Computed values

the reaction SiH2Cl2* → SiHCl2* + H* on Si-terminated NbSi2(10-12) precovered with 5.2 I per nm², 1.53 nm² cell by optB88-vdW//rev-vdW-DF2 (remark: not checked against measurements; the surface itself rearranges) → ΔEr (each adsorbed species calculated separately) -0.30 eV
molybdenum monocarbide (P-6m2), silicon diffusing by the vacancy mechanism, on the Mo sublattice, in a pair with one Mo vacancy by PBEsol on r2SCAN geometries (remark: the same calculation in r2SCAN missed its lab check) → Ea for diffusion at constant cv 2.26 eV